RhCo5Ni4 in P3m1
functional: SevenNet-0 (machine-learned potential)
remark: without LO-TO splitting
maximum zone-center phonon frequency (no LO-TO splitting): 287 cm⁻¹

monoclinic intermetallic BaCaRh4In2 in P2/m
functional: PET-OMat-S (machine-learned potential)
remark: without LO-TO splitting
maximum zone-center phonon frequency (no LO-TO splitting): 228 cm⁻¹

Co5Al in P4/mmm
functional: PET-OMat-S (machine-learned potential)
remark: without LO-TO splitting
maximum zone-center phonon frequency (no LO-TO splitting): 326 cm⁻¹

triclinic C4H10Br2CuN10 in P-1, at 4 GPa
functional: MACE-MPA-0+D3(BJ) (machine-learned potential)
remark: without LO-TO splitting
maximum zone-center phonon frequency (no LO-TO splitting): 3468 cm⁻¹

tetragonal intermetallic Hf3VRh4 in I4/mmm
functional: PET-OMat-S (machine-learned potential)
remark: without LO-TO splitting
maximum zone-center phonon frequency (no LO-TO splitting): 185 cm⁻¹

Pd2CuGa in P4/mmm, +1.6% biaxial strain in the (001) plane
functional: GGA-PBEsol
remark: without LO-TO splitting
maximum zone-center phonon frequency (no LO-TO splitting): 226 cm⁻¹

hexagonal cesium rubidium palladium germanide CsRbPdGe2 in P-6m2
functional: LDA
remark: without LO-TO splitting
maximum zone-center phonon frequency (no LO-TO splitting): 387 cm⁻¹

hexagonal Ca2Zn2GeSn in P-6m2
functional: SG4
remark: without LO-TO splitting
maximum zone-center phonon frequency (no LO-TO splitting): 228 cm⁻¹